First-principles data

We ran r²SCAN on Cl interstitial in low-density amorphous InGaZnO<sub>4</sub> (5.24 g/cm³) (charge -1, as a chloride ion, with Cl bonded to Zn at 2.52 Å, In at 2.70 Å, In at 2.87 Å) (remark: a learned potential made the glass) and found that its highest harmonic wavenumber of the defect's atoms, with the host held is 213 cm-1 and its Bader charge of that Cl is -0.70 e. When chlorine incorporated in place of oxygen in an amorphous In-Zn-O network (In-to-Zn ratio of 1 to 3) (charge +1, as a chloride ion, with Cl bonded to Zn at 2.30 Å, In at 2.60 Å, In at 2.62 Å, Zn at 2.77 Å) is calculated with r²SCAN (remark: a learned potential made the glass), the highest harmonic wavenumber of the defect's atoms, with the host held is 305 cm-1 and the Bader charge of that Cl is -0.66 e. We ran r²SCAN on chlorine incorporated in place of oxygen in an amorphous In-Ga-O network (In-to-Ga ratio of 1 to 5) (charge -1, as a chloride ion, with two electrons trapped near it, with Cl bonded to Ga at 2.14 Å, Ga at 2.52 Å) (remark: a learned potential made the glass) and found that its highest harmonic wavenumber of the defect's atoms, with the host held is 377 cm-1 and its Bader charge of that Cl is -0.61 e.